Calculations on La6ZnGe2S14 [P3] with r²SCAN yield a mean Bader charge (La) of 1.96 e, a mean Bader charge (Zn) of 0.97 e, a mean Bader charge (Ge) of 1.44 e and a mean Bader charge (S) of -1.11 e.
With r²SCAN, we obtain for W<sub>5</sub>Rh<sub>6</sub>Pt [#71] a mean Bader charge (W) of 0.79 e, a mean Bader charge (Rh) of -0.54 e and a mean Bader charge (Pt) of -0.71 e.
With r²SCAN+rVV10, we obtain for C16H18CuN4O12 [P-1] a mean Bader charge (N) of -1.36 e, a mean Bader charge (H) of 0.39 e, a mean Bader charge (Cu) of 1.26 e, a mean Bader charge (C) of 0.76 e and a mean Bader charge (O) of -1.24 e.
Calculations on CsKVBr6 [Cm] with r²SCAN+U+rVV10 yield a mean Bader charge (Cs) of 0.85 e, a mean Bader charge (K) of 0.88 e, a mean Bader charge (V) of 1.76 e and a mean Bader charge (Br) of -0.58 e.